First-principles data

* monoclinic ZnAu$_6$PtBa$_2$ in #12: r2SCAN meta-GGA plasma frequency 3.59 eV, rms Fermi velocity 5.47 ×10⁵ m/s, resistivity times mean free path 23.3 ×10⁻¹⁶ Ω m², lowest plasma frequency 2.82 eV, highest plasma frequency 4.12 eV, resistivity times mean free path along best axis 19.5 ×10⁻¹⁶ Ω m²
* orthorhombic NiFe$_6$V$_5$ in #71: r2SCAN meta-GGA plasma frequency 3.11 eV, rms Fermi velocity 2.27 ×10⁵ m/s, resistivity times mean free path 13.4 ×10⁻¹⁶ Ω m², lowest plasma frequency 2.76 eV, highest plasma frequency 3.42 eV, resistivity times mean free path along best axis 10.7 ×10⁻¹⁶ Ω m²